Task: estimate the SevenNet-l3i5 (machine-learned potential) result for PtIrNiAl (R3m).
Answer: atomic volume 14.0 Å^3/atom

Task: estimate the PET-MAD-S 1.6 (machine-learned potential) result for Y₄PSe₃ (Pm3̄m).
Answer: atomic volume 23.6 Å^3/atom